1. MgNi2Si2Zn3 (P3m1): PET-OMat-S (machine-learned potential) shear modulus (Hill average) 56.40 GPa, Young's modulus (Hill average) 143.2 GPa, elastic constant C11 222.9 GPa, elastic constant C12 95.71 GPa, elastic constant C13 47.59 GPa, elastic constant C33 142.6 GPa
2. IrNi6 (R-3m): SevenNet-l3i5 (machine-learned potential) shear modulus (Hill average) 91.62 GPa, Young's modulus (Hill average) 242.4 GPa, elastic constant C11 407.3 GPa, elastic constant C12 200.3 GPa, elastic constant C13 118.9 GPa, elastic constant C33 374.4 GPa
3. BaBiK (F-43m): SOGGA shear modulus (Hill average) 8.59 GPa, Young's modulus (Hill average) 22.40 GPa, elastic constant C11 33.19 GPa, elastic constant C12 11.87 GPa, elastic constant C44 7.44 GPa
4. CoTaTi2 (I4/mmm): PET-OMat-S (machine-learned potential) shear modulus (Hill average) 48.46 GPa, Young's modulus (Hill average) 131.3 GPa, elastic constant C11 215.5 GPa, elastic constant C12 127.4 GPa, elastic constant C13 124.8 GPa, elastic constant C33 181.8 GPa
5. Co3Pt2Pd5 (P4/mmm): PET-OMat-S (machine-learned potential) shear modulus (Hill average) 73.56 GPa, Young's modulus (Hill average) 191.9 GPa, elastic constant C11 300.2 GPa, elastic constant C12 78.00 GPa, elastic constant C13 126.8 GPa, elastic constant C33 215.1 GPa
6. Pb2LaTaO6 (R-3): r²SCAN shear modulus (Hill average) 40.45 GPa, Young's modulus (Hill average) 107.4 GPa, elastic constant C11 166.0 GPa, elastic constant C12 99.14 GPa, elastic constant C13 66.49 GPa
7. BaGeIr (P4/nmm): PET-MAD-S 1.6 (machine-learned potential) shear modulus (Hill average) 17.64 GPa, Young's modulus (Hill average) 44.77 GPa, elastic constant C11 99.96 GPa, elastic constant C12 20.82 GPa, elastic constant C13 12.78 GPa, elastic constant C33 35.37 GPa
8. CuIn3P2Te2 (P-4m2): PET-MAD-S 1.6+D3(BJ) (machine-learned potential) shear modulus (Hill average) 24.29 GPa, Young's modulus (Hill average) 63.91 GPa, elastic constant C11 95.82 GPa, elastic constant C12 28.86 GPa, elastic constant C13 48.25 GPa, elastic constant C33 78.18 GPa
9. Sc3In3HfSe8 (R-3m): MACE-MPA-0 (machine-learned potential) shear modulus (Hill average) 23.50 GPa, Young's modulus (Hill average) 57.07 GPa, elastic constant C11 74.33 GPa, elastic constant C12 13.70 GPa, elastic constant C13 15.02 GPa, elastic constant C33 64.04 GPa
10. Sc4HfCd5 (P4/mmm): MACE-MPA-0 (machine-learned potential) shear modulus (Hill average) 31.56 GPa, Young's modulus (Hill average) 82.51 GPa, elastic constant C11 86.00 GPa, elastic constant C12 64.92 GPa, elastic constant C13 63.39 GPa, elastic constant C33 85.93 GPa
11. Nb7Ru (Im-3m): MACE-MPA-0 (machine-learned potential) shear modulus (Hill average) 44.40 GPa, Young's modulus (Hill average) 124.0 GPa, elastic constant C11 334.7 GPa, elastic constant C12 130.8 GPa, elastic constant C44 23.48 GPa, Poisson's ratio (Hill average) 0.396
12. Fe7Ge (I4/mmm): PET-OMat-S (machine-learned potential) shear modulus (Hill average) 70.44 GPa, Young's modulus (Hill average) 180.2 GPa, elastic constant C11 252.8 GPa, elastic constant C12 41.30 GPa, elastic constant C13 113.4 GPa, elastic constant C33 182.3 GPa